Simulation summary

* zinc at a Σ7 (0001) twist boundary in hexagonal close-packed ruthenium, on Ru sites, solute coverage 2.26 atoms/nm²: r2SCAN (remark: the solute changed the boundary's structure) minimum Zn-Ru internuclear distance 2.68 Å, Bader charge of the Zn solute 0.29 e, expansion normal to the boundary relative to the clean boundary 0.02 Å